| crystal | symmetry | system | functional | defect's formation energy in mid-gap, under the growth that favours it [eV] |
|---|---|---|---|---|
| ordered Mg0.5Cd0.5O | R-3m | O monovacancy (V_O) | the study of a defect (r²SCAN, against HSE06's band edges) | 0.29 |
| Bi3SbS6 | P21/m | S vacancy | the study of a defect (r²SCAN+rVV10, against HSE06's band edges) | 0.33 |